Simulation summary

r²SCAN+rVV10 run on aminated (001) surface of monoclinic HfO2 with 3.8 bridging NH2 and 3.8 bridging OH groups per nm², surface Hf atom (bonded to 5 O and N, and to Cl of the adsorbate; 1.2 Å below the adsorbate-free surface's top heavy atom) beside intact adsorbed MoO2Cl2, coverage = 0.95/nm2 (remark: the surface is metastable, as it has a lower form) finished: minimum bond distance r_min(Hf–O) = 2.06 angstrom, longest Hf–O bond length = 2.24 angstrom, bonded Hf–N distance = 2.21 angstrom, Hf–Cl bond length to the adsorbate = 2.72 angstrom